First-principles data

Br1 Cl1 Mg1 (P-3m1, #164) by r2SCAN, of the electrons alone => index of refraction (n) 1.696, n<sub>max</sub> − n<sub>min</sub> 0.102